Computed values

Calculations on orthorhombic Ta3Nb2Ir [No. 65] with r2SCAN yield a plasma frequency of 4.80 eV, an rms Fermi velocity ⟨v_F²⟩^(1/2) of 5.71 ×10⁵ m/s, a bulk resistivity × electron mean free path of 13.0 ×10⁻¹⁶ Ω m², an ωp,min of 4.40 eV, a max. plasma freq. of 5.12 eV and a resistivity × MFP along the best axis of 11.5 ×10⁻¹⁶ Ω m².
With r2SCAN, we obtain for tetragonal LaAu2AlGe [No. 129] an average QTAIM atomic volume of La of 22.2 Å³, an average QTAIM atomic volume of Au of 27.6 Å³, an average QTAIM atomic volume of Al of 8.8 Å³ and an average QTAIM atomic volume of Ge of 17.9 Å³.
With r2SCAN+rVV10, we obtain for Sr(ClO4)2·9H2O [Cmcm] a convex hull distance ΔE_hull of 16 meV per atom, an E_coh of 3.50 eV/atom and a crystallographic density Dx of 2.19 g/cc.
With r2SCAN, we obtain for hexagonal MnFe3 [No. 187] an average Bader charge of Mn of 0.13 e and an average Bader charge of Fe of -0.04 e.
Calculations on tetragonal Sc4MgZn5 [No. 123] with r2SCAN yield an interband part of Im ε(ω) at a photon energy of 3 eV of 11 and an interband part of Im ε(ω) at a photon energy of 5 eV of 6.5.
With r2SCAN, we obtain for orthorhombic TiCoAl2 [No. 63] a ΔEf of -0.42 eV/atom.
Calculations on Y2Ir4CuSi3 [P-4m2] with r2SCAN yield an average QTAIM atomic volume of Y of 14.3 Å³, an average QTAIM atomic volume of Ir of 23.4 Å³, an average QTAIM atomic volume of Cu of 12.0 Å³ and an average QTAIM atomic volume of Si of 10.5 Å³.
With r2SCAN+rVV10, we obtain for Tl3TmBi2Se6 [C2/m] an average QTAIM atomic volume of Tl of 30.4 Å³, an average QTAIM atomic volume of Tm of 15.6 Å³, an average QTAIM atomic volume of Bi of 23.7 Å³ and an average QTAIM atomic volume of Se of 32.2 Å³.